DFT results

| compound | system | theory | slab deformation energy [eV] | deformation energy of the adsorbate [eV] | interaction energy between the distorted adsorbate and distorted surface [eV] | ΔE_c,nl on adsorption (nonlocal dispersion term) [eV] |
|---|---|---|---|---|---|---|
| SiHMe3 adsorbed on hydroxylated monoclinic HfO2(-111), with 2.3 terminal OH and 2.3 bridging OH per nm² | coverage 0.76 per nm², intact | r2SCAN+rVV10 | 0.08 | 0.07 | -0.95 | -0.37 |